1. hcp Co [P63/mmc], W migration by the vacancy mechanism, path: the lowest for long-range travel, on Co's site, paired with a vacancy of Co: RPBE (remark: this method missed its lab check) activation energy for migration under hydrostatic strain, volume change -1.5% 0.832 eV, activation energy for migration under hydrostatic strain, volume change +1.5% 0.780 eV, migration energy at -2% biaxial strain in the (001) plane 0.844 eV, migration energy at +2% biaxial strain in the (001) plane 0.744 eV, migration energy at -1% strain under uniaxial stress along [100], most favorable orientation 0.757 eV, migration energy at +1% strain under uniaxial stress along [100], most favorable orientation 0.766 eV
2. polar o-phase (Pca21) HfO$_{2}$ (011) film with 8 layers of metal ions and vacuum on both sides, bulk P ∥ c, 1×2 cell, 1 × [F⁻(ads) on the +P face, substitutional F_O on the −P face] per 74 Å² cell: r2SCAN on r2SCAN+rVV10 geometries (remark: not checked against measurements; includes the effect of the field from its faces' net charge; the bare film is only metastable) reaction energy ΔE$_{r}$ of the bare film with HF, releasing H$_{2}$O, per pair of charges placed on the faces (negative if exothermic) -4.725 eV
3. substrate-free Hf$_{0.5}$Zr$_{0.5}$O$_{2}$ film 8 cation layers thick, cut parallel to the (100) plane of the tetragonal P42/nmc crystal, 3.6 x 3.6 x 5.2 Å reference cell for hkl, interleaved Hf and Zr planes, top and bottom surfaces each with 3 NH$_{3}$ adsorbed per 37 Å² cell: r2SCAN+rVV10 (remark: not checked against measurements) average nearest-neighbour bond length in cation plane 1 counted inwards from the surface (mean of upper and lower faces) 2.141 Å, average nearest-neighbour bond length in cation plane 2 counted inwards from the surface (mean of upper and lower faces) 2.163 Å, average nearest-neighbour bond length in cation plane 3 counted inwards from the surface (mean of upper and lower faces) 2.151 Å, average nearest-neighbour bond length in cation plane 4 counted inwards from the surface (mean of upper and lower faces) 2.151 Å
4. amorphous ternary oxide containing gallium and zinc in a mole ratio of 1 to 1, Zn atom (bonded to 4 O at 1.88 to 2.13 Å), no defects, quench #5: LAK on r2SCAN geometries (remark: such values missed their lab check; a learned potential made the glass) ⁶⁷Zn NMR quadrupolar coupling parameter C_Q 31.4 MHz
5. Si impurity replacing Hf at the 180° DW on (010) in the polar o-phase (Pca2_1) of HfO$_{2}$, tetragonal pattern kept, polar layers in register, -2% biaxial strain transverse to the polar axis, charge 0, defect at (0, 0, 0) (non-polar parent cell), 1 defect per 52 Å² of wall, path with O staying inside its cation tetrahedron: r2SCAN on r2SCAN+rVV10 geometries (remark: not checked against measurements) energy barrier for moving the defect-free domain wall over the same wall area 0.190 eV
6. aluminum nitride (AlN), vacancy–magnesium complex (VAl–MgAl), charge -1, spin 3/2, about Cs symmetry, nucleus: N with 3 Al at 1.86 to 1.89 Å, 3.49 Å from the atom with the most spin, mean of 2 alike: HSE06 ¹⁴N Fermi contact hyperfine constant 9.99 MHz, nitrogen-14 anisotropic hyperfine parameter (A∥ − a)/2 11.6 MHz, ¹⁴N quadrupole coupling constant e²qQ/h 5.09 MHz, EFG asymmetry parameter η 0.02, integrated spin magnetization in the atom's Voronoi volume 0.762 electrons, local s-channel spin population (PAW-sphere projection) 0.020 electrons
7. amorphous Ga$_{2}$O$_{3}$, Ga atom (bonded to 4 O; 2.85 Å from the defect) at an O vacancy holding one H (charge +1; as H on metal; the missing O was bonded to 3 Ga; nearest metals Ga at 1.7 Å, Ga at 1.9 Å, Ga at 2.8 Å, Ga at 2.9 Å and Ga at 3.2 Å): r2SCAN (remark: such values missed their lab check; a learned potential made the glass) C_Q (e²qQ/h) of ⁷¹Ga 35.5 MHz, EFG asymmetry parameter η 0.84
8. Si$_{0.25}$Ge$_{0.75}$(001)-2×1 (clean), band of the bend of SiH bonded to two Ge and Si (the lower in wavenumber of 2 such; one mode per cell) at the reacting site after the step BH3(g) → BH2* + H* (at the two atoms of one dimer (bare Si and bare Si)), slab model with a cell area of 2.5 nm²: r2SCAN+rVV10 (remark: not checked against measurements; the product may have lower forms) integrated IR absorption intensity per cell, polarised along the surface normal 0.1 km/mol
9. reactant adduct in the vapor-phase protolysis step MoCl$_{4}$ + CH$_{3}$CH$_{2}$OH → Mo(CH$_{3}$CH$_{2}$O)Cl$_{3}$ + HCl, S = 1: r2SCAN-D4//ωB97X-D3(BJ) (remark: not checked against measurements) ΔH(298 K) relative to separated reactants -75.0 kJ/mol
10. interstitially incorporated Ru in amorphous TiSi$_{2}$O$_{6}$, ground-state site in each structural model, averaged over models: r2SCAN (remark: not checked against measurements; a learned potential made the glass) triple donor level (2+/3+) above E$_{v}$ 0.82 eV, acceptor level (-/0) above E$_{v}$ 3.73 eV
11. HF attack on a Ge(OH)$_{3}$-OGe(OH)$_{3}$ cluster representing GeO$_{2}$ with Ge–O bond rupture in aqueous medium, 1 extra explicit H2O, etchant concentration 1 mol/L, stepwise via adduct: LC-ωPBE-D3(BJ)/SMD//B3LYP-D4 (remark: this method missed its lab check) G$_{rel}$ of the 4th TS (Ge–O bond-breaking step, 25 °C, separated reactants as reference) 23.5 kJ/mol, Gibbs free energy of the product complex relative to the separated reactants at 25 °C 14.0 kJ/mol
12. amorphous ternary oxide containing indium and gallium in a mole ratio of 3 to 1, O atom (bonded to 3 In and 1 Ga; 3.86 Å from the defect) at an O vacancy (charge +2; the missing O was bonded to 2 In and 1 Ga; nearest metals Ga at 2.1 Å, In at 2.5 Å, In at 2.7 Å, In at 3.1 Å and In at 3.2 Å): LAK on r2SCAN geometries (remark: such values missed their lab check; a learned potential made the glass; the sign means little, as η is near 1) C_Q (e²qQ/h) of ¹⁷O 2.47 MHz
13. amorphous In-Ga-Zn oxide (In:Ga:Zn = 2:3:1), nearest metal to an H on metal at interstitial H (charge -1): LAK on r2SCAN geometries (remark: such values missed their lab check; a learned potential made the glass; some sites include a lasting rearrangement of the glass; most sites probably have a lower form) average magnitude of C_Q(⁶⁷Zn) over 6 such Zn sites 22.4 MHz, smallest absolute ⁶⁷Zn NQCC (C_Q) of 6 sites with Zn in that position 8.0 MHz, largest absolute ⁶⁷Zn quadrupole coupling constant C_Q among 6 sites occupied by Zn 41.7 MHz, site-to-site variation in the absolute ⁶⁷Zn quadrupole coupling constant C_Q (1σ, 6 zinc sites) 12.6 MHz, magnitude of the ⁶⁷Zn quadrupole coupling constant C_Q (e²qQ/h), mean of 3 sites bonded to 3 O and 1 H 26.5 MHz, magnitude of the ⁶⁷Zn quadrupole coupling constant C_Q (e²qQ/h), mean of 3 sites bonded to 4 O and 1 H 18.4 MHz
14. InAlP2 [P-4m2], Ga on Al's site, with the pure elements as reservoirs: r2SCAN with HSE06 band edges (remark: not checked against measurements) defect formation energy with E$_{F}$ halfway between the VBM and CBM 0.50 eV, favoured charge state with the Fermi energy at the middle of the band gap 0.00 e
15. Si$_{0.5}$Ge$_{0.5}$(100)(2×1) with one F per dimer atom, etch step F(g) → F (on its neighbour Si), with none of the surface's bonds parted (the first reaction of F• near the Ge-Si back bond of (*Ge)(*Si)GeF2; once the site has reacted with 1 F2), near the site: one Si atom starts bonded to Si at 2.34, Si at 2.36, Si at 2.38, Ge at 2.40 Å, 1.22 nm² cell: r2SCAN+rVV10 (remark: its electronic state is in doubt; one random arrangement of the alloy) d(Si–F) of the new bond in the product 1.69 Å
16. Si$_{3}$N$_{4}$ film on the Si(001) substrate, Si atom (bonded to 4 N at 1.69 to 1.79 Å; 2.8 Å from the defect's centre; 3.1 Å into the amorphous Si3N4 from the interface) at interstitial H (charge +1; 4.2 Å into the amorphous Si3N4 from the interface) in a stack: HSE06 ΔSCF (remark: atoms' shifts narrowly missed their lab check; one small model of the interface; the frozen core made Si's shifts 12% too large in test molecules) XPS binding-energy shift of Si 2p from the same atom's defect-free value 0.38 eV